BaAg3Sn (I4mm), (100) surface, 9.9 Å film by r2SCAN meta-GGA → avg. NN distance rNN 2.853 Å, film thickness (nucleus to nucleus) 8.297 Å, shortest interatomic distance 2.728 Å
orthorhombic Ca4NBiSe (Cmcm, No. 63), neutral Bi antisite on the Se site, 28-site supercell, all Δμ = 0 relative to the elemental phases by r2SCAN+SOC (remark: doubtful: it includes the strain energy of another functional's geometry) → formation energy E_f 2.36 eV
orthorhombic VCr3 (Cmcm, No. 63) by DFT-LDA (remark: doubtful: it includes the strain energy of another functional's geometry) → E_f -0.04 eV atom⁻¹
Hf3Zr2S2Se8, P on the Se site (site 4 of 8) in a sheet, dopant: P, 12.5% by r2SCAN meta-GGA (remark: doubtful) → WF 6.16 eV